With HSE06, we obtain for MgMnInO4 [P4122] a magnitude of the largest Mn magnetic moment within atomic spheres of 3.37 Bohr magnetons.
With r²SCAN, we obtain for SrPdZnSb2 [P4/nmm] a Pd–Sb nearest-neighbor distance of 2.67 Å, a Zn–Sb nearest-neighbor distance of 2.76 Å and a Sr–Pd nearest-neighbor distance of 3.51 Å.
Calculations on MgIn2 [Cmcm] with r²SCAN yield a plasma energy of 8.09 eV, a square root of the mean-square Fermi velocity of 12.2 ×10⁵ m/s, a resistivity–mean free path product (ρλ) of 9.75 ×10⁻¹⁶ Ω m², a minimum plasma frequency of 7.23 eV, a largest principal plasma frequency of 8.50 eV and a product of resistivity and electron mean free path along the most favourable axis of 8.94 ×10⁻¹⁶ Ω m².
Calculations on SrMo3(BO3)4 [P1] with r2SCAN+U yield a hole mass m_h at 2 degrees from [1−10] of 5.8 m_0, a hole mass m_h at 3 degrees from [110] of 29 m_0 and an effective hole mass along a direction tilted 2° from the normal to the a–b plane of 41 m_0.